HSE06 on r²SCAN geometries run on amorphous InGaZnO4 generated with a cooling rate of 3 K/ps, O atom (neighbours Ga at 1.88 Å (which has 4 O), Ga at 1.92 Å (3 O), Ga at 1.96 Å (5 O); 5.45 Å from the defect) at an O vacancy holding one H (charge 0; as H on metal; the missing O was bonded to 1 In and 2 Ga; nearest metals Ga at 1.8 Å, Ga at 2.2 Å, In at 2.4 Å, In at 3.2 Å and In at 3.7 Å) (remark: not checked against measurements; a learned potential made the glass; it may ionize in a larger cell; this form is never the stable one in HSE06) finished: isotropic ¹⁷O hyperfine coupling = -101 MHz, principal ¹⁷O hyperfine value (smallest in size) = -89.0 MHz, principal ¹⁷O hyperfine value (middle in size) = -89.0 MHz, principal ¹⁷O hyperfine value (largest in size) = -124 MHz